First-principles data

bare Ni(111) substrate, ordered monolayer of the sulfonic acid C8H18O3S (R-SO3H → RSO3* + ½ H2, R = octyl), 3.85 molecules per nm², 1 per cell by rev-vdW-DF2 (remark: this kind of calculation missed its lab check; such changes were mostly too negative) => work function difference (coated minus uncoated) -0.40 eV
cubic yttrium(III) oxide, Ge substituting for Y, charge 0, spin 1/2, on the Y site with 6 O at a mean 2.28 Å, about C3 symmetry, nucleus: Y with 6 O at 2.24 to 2.35 Å, 3.79 Å from the atom with the most spin, mean of 3 alike by DFT-HSE06 (remark: this charge is never the stable one; the isotropic part lacks core polarization) => isotropic part of the ⁸⁹Y hyperfine tensor -5.43 MHz, ⁸⁹Y uniaxial hyperfine constant (A∥ − a_iso)/2 -0.61 MHz
SiBr2I2* dissociation to SiBrI2* and Br* on Mo/Si-terminated t-MoSi2(110) by harmonic transition-state theory on RPBE//rev-vdW-DF2 (remark: the barrier may be too low, as DFT didn't follow the whole path) => log10 of the forward rate coefficient in s⁻¹ at 200 °C 10.0, log10 of the forward rate coefficient in s⁻¹ at 300 °C 10.5, log10 of the forward rate coefficient in s⁻¹ at 400 °C 10.8, log10(k_rev/s⁻¹) at 300 °C, per site at unit coverages 3.0, common logarithm of the reaction probability per molecule striking the surface from the gas at 300 °C 0.0
Al2O3 on (0001) 4H-SiC, O atom (bonded to 1 Si at 1.67 Å and 1 Al at 1.77 Å with an angle of 127°; 2.3 Å from the defect's centre; 0.9 Å into the amorphous Al2O3 from the interface at the Si face (0001) of 4H-SiC) at an O vacancy (charge +2; 2.9 Å into the amorphous Al2O3 from the interface at the Si face (0001) of 4H-SiC) in a stack by HSE06 ΔSCF (remark: atoms' shifts narrowly missed their lab check; one small model of the interface; includes a wider rearrangement of the stack; atoms move off their sites) => defect-induced shift in the O 1s binding energy of the same atom -0.34 eV
β-gallia (C2/m, No. 12), pair made of Be substituting for Ga and C substituting for O, charge +1, at a 4-fold site of Ga, 4-fold site of Ga and a 3-fold site of O, C1 symmetry, local vibrational mode: the highest of 3, mainly a stretch of O-C by DFT-r2SCAN (remark: its lab check passed, but had no case like this) => harmonic isotopic shift Δν relative to ¹²C on ¹³C labeling of the defect's C atom -32.6 cm^-1, ¹⁶O → ¹⁸O isotope shift of the harmonic frequency for an O atom 1.27 Å from the defect C atom -31.8 cm^-1
fluorinated wurtzite ZnO(10-10), with 11.9 F per nm², Cl atom (bonded to 3 Zn of the surface) of reacted TiCl4 (split into Cl3Ti (on F, O and Zn) and Cl (on Zn)), coverage 0.75 per nm² by HSE06 ΔSCF on r²SCAN+rVV10 geometries (remark: not checked against measurements; the surface is metastable, as it has a lower form; other products may be lower) => chemical shift ΔE_b of the chlorine 2p3/2 binding energy relative to chlorine bonded to titanium in TiCl4 vapour 0.08 eV
cubic SrTiO3 (Pm-3m) doped with Sb on 12.5% of the Ti sites (2.1×10²¹ cm⁻³), periodic array of neutral dopants, at the undoped r2SCAN lattice, no spin-orbit coupling by LAK on r²SCAN geometries (remark: not checked against measurements; forms that distort the whole host were lower) => dopant-induced VB edge shift (host-core reference) -0.205 eV, spectral weight retained by the valence band edge 99 %, antimony character of the valence band edge 0.0 %, ΔE_C on doping (host-core aligned) 0.189 eV, spectral weight retained by the conduction band edge 73 %, proportion of the CBM wavefunction residing on Sb 0.1 %
hydrogen interstitial (H_i) in amorphous In-Ga oxide with In:Ga = 1:2, mean over sites by HSE06 + transition-state theory with r²SCAN prefactors (remark: a learned potential made the glass; not checked against measurements; leaves out hops that are too fast for the theory, which lowers the mean) => order of magnitude (log10) of the per-second rate at which the proton moves to another O by its lowest-barrier hop at 250 °C, charge state +1 6.0, order of magnitude (log10) of the per-second rate at which the proton moves to another O by its lowest-barrier hop at 400 °C, charge state +1 7.6
amorphous Ta2O5 with a surface OH density of 4.7 nm⁻², C atom (in C12H29N3Ta; bonded to 2 H, N and C; one of 4 alike) of the adsorbed product of the step O-H* + Ta(NtBu)(NEt2)3 → O-Ta(NtBu)(NEt2)2* + HNEt2, coverage 0.79 per nm² by r²SCAN ΔSCF on r²SCAN+rVV10 geometries (remark: its lab check passed, but had no case like this; one small patch, and a learned potential made the glass; the surface is metastable, as it has a lower form; the product may have lower forms) => BE(C 1s) relative to E_vac of the surface prior to adsorption (single-line experimental calibration) 289.48 eV
otherwise clean (110)-oriented AlSb surface, reaction C2H5* + H* → C2H6(g) (recombinative desorption) at two bonded surface atoms (Al-C2H5 and Sb-H), 1.61 nm² cell by r²SCAN+rVV10 (remark: this method missed its lab check on barriers) => energy barrier 1.10 eV, activation energy of the reverse reaction starting from the adsorbed products 1.49 eV
amorphous Al2O3 on an amorphous SiO2 substrate, O atom (bonded to 3 Al at 1.75 to 2.00 Å; 2.4 Å from the defect's centre; 3.0 Å into the amorphous Al2O3 from the interface) at an O vacancy with added 2 H (charge +4; 1.4 Å into the amorphous Al2O3 from the interface) in a stack by HSE06 ΔSCF (remark: atoms' shifts narrowly missed their lab check; one small model of the interface; includes a wider rearrangement of the stack; an unsure alignment; the passivant doesn't stay bonded at the defect) => core-level shift (CLS) of O 1s from its mean binding energy inside the pristine (defect-free) amorphous Al2O3 1.78 eV
SiH(NMe2)3 adsorbed on α-cristobalite SiO2(101) with 4.9 F per nm², coverage 0.61 per nm², intact by r²SCAN+rVV10 => E_def(surface) 0.01 eV, deformation energy of the adsorbate 0.01 eV, interaction energy of the strained adsorbate and surface in the distortion/interaction analysis -0.64 eV, dispersion component of the adsorption energy from the nonlocal correlation functional -0.44 eV
monoclinic hafnium dioxide (P2_1/c, No. 14), pair made of La substituting for Hf and Nb substituting for Hf, charge -1, spin 1/2, about C1 symmetry, nucleus: O with 1 Nb at 2.04 Å and 2 Hf at 2.07 to 2.12 Å, 2.04 Å from the atom with the most spin by DD-PBE0 on HSE06 geometries (remark: the sign means little, as η is near 1) => eQV_zz/h at the ¹⁷O nucleus 1.70 MHz
monoclinic ZrO2 (P21/c), Mn on Zr's site, net spin 4 μB at charge -1 and 5 μB at charge -2 by DD-r²SCAN (remark: the host also self-traps holes; such values missed their lab check) => luminescence band width at 0 K for capture of a hole by the defect with charge -2 0.52 eV
OH-terminated bixbyite In2O3(111) with a bridging OH density of 3.4 nm⁻², surface In atom (bonded to 5 O, and to N of the adsorbate; 1.1 Å below the adsorbate-free surface's top heavy atom; one of 2 alike) beside the adsorbed product of the step O-H* + Sn(NMe2)4 → O-Sn(NMe2)3* + HNMe2, coverage 0.56 per nm² by HSE06 ΔSCF on r²SCAN+rVV10 geometries (remark: its lab check passed, but had no case like this; its calibration, in a metal, may not carry over; the product may have lower forms) => BE(In 3d5/2) relative to E_vac of the surface prior to adsorption (single-line experimental calibration) 448.18 eV
hydroxylated rutile SnO2(110), with 4.7 terminal OH and 4.7 bridging OH per nm², ordered monolayer of the aminosilane C10H17NSi (O-H* + R-SiMe2(NMe2) → O-SiMe2R* + HNMe2, R = phenyl), 2.33 molecules per nm², 1 per cell by r²SCAN+rVV10 on rev-vdW-DF2 geometries (remark: this kind of calculation missed its lab check; sensitive to the slab's thickness; such changes were mostly too negative) => surface-dipole contribution to the work function change on coating (vacuum-level step, no band bending) -0.28 eV
N_O defect near the interface between amorphous HfO2 and the amorphous InGaZn4O7 beneath it, 2.8 Å into the amorphous HfO2 from interface 2, at a site bonded to 3 Hf + 1 Zn by DFT-HSE06 (remark: one site in one model; a metastable level; not converged with the cell's size; this method missed its lab check) => (0/-1) charge transition level above the VBM of amorphous InGaZn4O7 1.75 eV, conduction band minimum of amorphous InGaZn4O7 minus the (0/-1) charge transition level 0.72 eV, (0/-1) charge transition level above the VBM of amorphous HfO2 1.69 eV, conduction band minimum of amorphous HfO2 minus the (0/-1) charge transition level 3.86 eV
a-InGaZnO (In:Ga:Zn = 1:3:6), O atom (bonded to 1 In, 1 Ga and 1 Zn at 1.82 to 2.12 Å) (the lower in coupling of 2 such), defect-free, quenched sample 8 by LAK on r²SCAN geometries (remark: such values missed their lab check; a learned potential made the glass) => C_Q (e²qQ/h) of ¹⁷O -4.21 MHz
ruthenium incorporated on aluminum sites at the Σ9 symmetric tilt GB (plane (221), rotation axis [1-10]) in CsCl-type NiAl, 1.35 solute atoms per nm² by DFT-r2SCAN (remark: a lower structure may exist) => shortest Ru-Al contact 2.51 angstrom, shortest Ru-Ni contact 2.56 angstrom, net atomic charge of the Ru solute from Bader analysis -1.70 e, GB expansion along the plane normal, referenced to the clean GB -0.04 angstrom
MoCl4 on B-precovered Mo(321) (16.2 B/nm²), 1.11 nm² cell by rev-vdW-DF2 (remark: a pose with a barely broken bond is lower; an adsorbed state may be short-lived; it may split as it lands; the search may have missed a lower arrangement of the layer) => Bader charge on the adsorbate (net) -0.74 e, ΔΦ_ads 0.37 eV, harmonic ν_max of the adsorbate 382 cm^-1
H⁺ release from [TiO(C3H4O4)(H2O)4]²⁺ yielding [TiO(C3H3O4)(H2O)3]⁺ + H2O in water, ligand, in any protonation state: malonate by ωB97M-V/SMD//B3LYP-D4 with no outer waters and a literature proton hydration energy (remark: this method missed its lab check; the method's mean absolute error on like measurements is 4.1 log units) => dissociation constant (pKa, 25 °C) -9.2, standard reaction Gibbs energy at 25 °C -52.6 kJ/mol
short-circuited TiN(111)/Pca2_1-Hf0.5Zr0.5O2(001)/TiN(111) heterostructure with each electrode terminated by its Ti plane, 8 cation planes thick, ordered alloy, rock-salt TiN strained to fit the film, abrupt single-domain model, polarization counted from cubic fluorite, with Zr in place of all the outermost cations at its top interface by RPBE on r²SCAN+rVV10 geometries (remark: not checked against measurements) => areal energy difference ΔE/A (polarised up minus polarised down) 0.06 J/m2
elemental ruthenium (P6_3/mmc, No. 194), adsorbed P* on the (0001) facet, unreconstructed, with the B step (close-packed, with a triangular microfacet), on the vicinal (01-19) surface with terraces 10.5 Å wide on average, between A and B steps in turn, one P per 8.1 Å of step by DFT-PBEsol (remark: the same calculation in r2SCAN+rVV10 missed its lab check) => step-edge binding energy E_b (most favourable terrace site to most favourable step site, positive for attraction to the step) 0.48 eV, step energy change Δβ per unit length (P moved from terrace to step) -60 meV/Å, log10 enrichment factor of the preferred step site over the preferred terrace site from dilute-limit Boltzmann statistics at 25 °C 8.2, log10 enrichment factor of the preferred step site over the preferred terrace site from dilute-limit Boltzmann statistics at 200 °C 5.2, log10 enrichment factor of the preferred step site over the preferred terrace site from dilute-limit Boltzmann statistics at 400 °C 3.6
zinc-blende GaAs (F-43m), interstitial Fe, charge +2, spin 2, about C3v symmetry, nucleus: Ga with 4 As at 2.43 to 2.54 Å and 1 Fe at 2.86 Å, 2.86 Å from the atom with the most spin, mean of 3 alike by PBEsol on HSE06 geometries (remark: the isotropic part lacks core polarization) => gallium-69 contact hyperfine constant 2.80 MHz, axial hyperfine coupling constant b of ⁶⁹Ga (with A∥ = a + 2b) 2.50 MHz
reconstructed amorphous Al2O3 with OH, then OH replaced by F at 5.4 per nm², recoil ejection of AlF from the surface, kick along the outward normal to the group AlF as a whole, which has 2 Al-O and 2 Al-F bonds to the surface and whose Al lies 1.39 Å below the highest atom, 1.11 nm² cell at 0 K by DFT-r2SCAN (remark: a learned potential made the glass) => mean Al-O bond length between it and the substrate before the kick 1.82 angstrom, mean Al-F bond length between it and the substrate before the kick 1.80 angstrom, d_Al–F (intragroup, before kick) 1.71 angstrom, pre-recoil total Bader charge of the fragment 1.67 e, QTAIM charge of the kicked Al atom prior to the kick 2.52 e, average net atomic charge (Bader) per F atom bonded to it before the recoil is applied -0.88 e
platinum (Fm-3m, No. 225), in tension along [100], other stresses relaxed by RPBE (remark: sensitive to the electronic smearing; past the first instability in r2SCAN) => true stress at 22.5% elongation 23.7 GPa, true stress at 25% elongation 24.4 GPa, true stress at 27.5% elongation 24.9 GPa, true stress at 30% elongation 25.0 GPa, true stress at 32.5% elongation 24.9 GPa, true stress at 35% elongation 24.7 GPa
Hf0.5Zr0.5O2 (polar orthorhombic Pca2₁) doped with Lu on 6.25% of the cation sublattice and charge-balanced by vacancies on 1.56% of O sites, (001) film at -2% biaxial strain, one quasi-random Hf15Zr15Lu2O63 cell, uniform polarization reversal with the polar and spacer layers swapping roles by DFT (LDA) (remark: not checked against measurements) => ferroelectric switching barrier 46.0 meV per formula unit, energy of the switched state referenced to the as-built state, dopants staying on the same sites 21.1 meV per formula unit, P_s = ΔP/2 along the c axis 56.4 μC cm⁻²
reaction Co(tmeda)* → Co* + tmeda* on Si-terminated CoSi2(111) precovered with 2.7 Co per nm², 1.12 nm² cell, tmeda: tetramethylethylenediamine by harmonic transition-state theory on RPBE//rev-vdW-DF2 (remark: the barrier may be far too high, as the path may not begin at the reactant's lowest pose; the barrier may be far too high, as the top wasn't joined to the reactant; no saddle, as the path falls straight to the products) => log10 of the forward rate coefficient in s⁻¹ at 200 °C 4.5, log10 of the forward rate coefficient in s⁻¹ at 300 °C 6.0, log10 of the forward rate coefficient in s⁻¹ at 400 °C 7.1, log10(k_rev/s⁻¹) at 300 °C, per site at unit coverages 5.9
F adatom on freestanding monolayer 2H-WS2 under 2% biaxial tensile strain by r²SCAN+rVV10 (remark: such values missed their lab check) => trap level E_t − E_v (+/0) 0.30 eV, trap depth E_c − E_t (+/0) 1.17 eV, ε(+1/0) − E_vac -5.51 eV, trap level E_t − E_v (0/-) 0.90 eV, trap depth E_c − E_t (0/-) 0.57 eV, ε(0/-1) − E_vac -4.91 eV
wurtzite gallium mononitride (P6_3mc, No. 186), pair made of Ca substituting for Ga and Ge substituting for Ga, charge +1, spin 1/2, about C1 symmetry, nucleus: Ga with 4 N at 1.92 to 1.98 Å, 1.98 Å from the atom with the most spin by DFT-HSE06 (remark: the isotropic part lacks core polarization) => gallium-69 contact hyperfine constant -82.1 MHz, axial hyperfine coupling constant b of ⁶⁹Ga (with A∥ = a + 2b) -2.06 MHz
diamond-cubic germanium (Fd-3m, No. 227), Ir on a lattice site, neutral, 1 unpaired electron, 1e20 defects/cm³ by PBEsol (partly with r²SCAN force constants) + T-matrix and Boltzmann transport (remark: the same calculation in r2SCAN missed its lab check; leaves out scattering by the defect's spin or reorientation; from a small supercell, whose images affect the defect strongly; the host's gap nearly or wholly closes in this functional; sensitive to a small gap between the defect's levels) => relative lowering of the 300 K lattice thermal conductivity 48 %, defect contribution to the thermal resistivity at room temperature 19 m K/kW
a-SiO2 (low density) containing one interstitial Ir atom, charge -1, Fermi level at mid-gap, mean over cells' lowest sites by DFT-r2SCAN (remark: not checked against measurements; the glass is a bond-switching model) => solution energy relative to bulk Ir 5.81 eV, solution energy relative to an isolated Ir atom -1.29 eV